Formula, Method, Remark, Activation barrier from the separately adsorbed reactants [eV]
reaction CHCCHCCCH* + O* → CHCCCHCC* + OH* on the Ru(10-11) surface, rev-vdW-DF2, this method missed its lab check, 1.61
reaction CHCC* + O* → CCC* + OH* on the Mo(111) surface, optB88-vdW//rev-vdW-DF2, the same calculation in rev-vdW-DF2 missed its lab check, 1.59
the reaction Al(CH3)3* + RhCl(CO)2* → Al(CH3)3Cl* + Rh(CO)2* on Rh(111), r2SCAN+rVV10//rev-vdW-DF2, "the same calculation in rev-vdW-DF2 missed its lab check; only an estimate, as no saddle converged; the slab's lower magnetic state isn't used; the top lies below the separated reactants or products", 0.94
reaction BF* + H* → HF* + B* on Ir(111), r2SCAN+rVV10//rev-vdW-DF2, "the same calculation in rev-vdW-DF2 missed its lab check; the saddle is only one stage's, and another may be higher; DFT didn't follow the whole path", 2.35